Simulation summary

(110) LiScPt₂ surface [Fm-3m]; r2SCAN; work function Φ 4.12 eV
Ti₂PdBi [I4/mmm]; r2SCAN (remark: the magnetic order is undecided); maximum local magnetic moment 0.85 Bohr magnetons; volume magnetization μ0M 0.28 T; absolute spin polarisation at the Fermi level 55 %; E(lowest non-FM order) − E(FM) 1.3 meV per magnetic atom
In₃GaSnSe₃S [Pa-3]; r2SCAN+rVV10; density 5.45 g/cm3; decomposition energy (negative if stable) 14 meV/atom; E_coh 3.44 eV per atom
LiMg₄RhF₁₂ [I4₁md]; r2SCAN; decomposition energy (negative if stable) 33 meV/atom
SrAl₂Si₃S₁₀ [P4/mcc]; r2SCAN+rVV10; weighted surface energy of the Wulff shape 0.42 J m-2; Wulff shape flatness 1; elongation of the equilibrium crystal shape 2.69; E_f of a 5 nm nanoparticle -1.039 eV per atom
Bi₃SbS₆ [Cm]; r2SCAN+rVV10; formation enthalpy -0.37 eV per atom
(112) TiTaFe₄Al₂ surface [P4/mmm]; r2SCAN; work function Φ 4.63 eV
Sr15Ti16SnO48 [Fmm2]; HSE06; theoretical band gap 2.63 eV
LiAs3O8 [C2/c], interstitial H; a hydrogen-like model (on r2SCAN+rVV10's band mass) (remark: a hydrogen-like estimate); depth of the hydrogen interstitial donor level below the conduction band edge, from DD-RSH-CAM 0.03 eV; distance of the deepest charge transition level from the closer band edge, calculated with DD-RSH-CAM 0.03 eV
LiBiMg₇Sn₃O₁₆ [P1]; r2SCAN; total magnetic moment per atom 0.00 Bohr magnetons per atom
LaCu16Ga8Al7Te32 [P1], no spin; HSEsol; theoretical band gap 1.49 eV
Rb₃Li₂CuMg₂ZnTeS₅ [Imm2]; DD-r2SCANH with spin-orbit coupling; theoretical band gap 3.20 eV